ordered Hf0.5Ti0.5O2 (space group #18) was studied in Miller's rule for second-harmonic generation (r²SCAN's χ⁽²⁾, scaled to HSE06's gap), where its effective NLO coefficient at 1064 nm for optimised phase-matching angles equals 1.70 pm/V.